First-principles data

- CuSbTe<sub>2</sub> in Pnma: r²SCAN+rVV10 density 6.37 g/cm³, energy above competing phases 23 meV/atom, cohesive energy 3.05 eV/atom
- Mg<sub>5</sub>Se<sub>4</sub>S in Immm: r²SCAN+rVV10 density 3.95 g/cm³, energy above competing phases 8 meV/atom, cohesive energy 3.81 eV/atom
- CdNi7Ge12O32 in Cm: r²SCAN+U density 5.86 g/cm³, energy above competing phases 78 meV/atom
- Ag<sub>2</sub>BeGeS<sub>4</sub> in I-4: r2SCAN density 4.46 g/cm³, energy above competing phases -6 meV/atom, cohesive energy 3.67 eV/atom
- Ba<sub>3</sub>Mo<sub>2</sub>O<sub>7</sub> in I4/mmm: r2SCAN density 6.68 g/cm³, energy above competing phases -5 meV/atom, cohesive energy 5.79 eV/atom
- Bi3Te2Se in P-3m1: r²SCAN+rVV10 density 7.98 g/cm³, energy above competing phases 1 meV/atom, cohesive energy 2.84 eV/atom, states at Fermi level 0.04 per eV per atom
- double perovskite Ba<sub>2</sub>CdTeO<sub>6</sub>: r²SCAN+rVV10 density 7.00 g/cm³, energy above competing phases -77 meV/atom, cohesive energy 4.79 eV/atom
- Ag<sub>16</sub>PbMg<sub>7</sub>Ge<sub>8</sub>O<sub>32</sub> in I-4: r2SCAN density 5.92 g/cm³, energy above competing phases 56 meV/atom, cohesive energy 4.25 eV/atom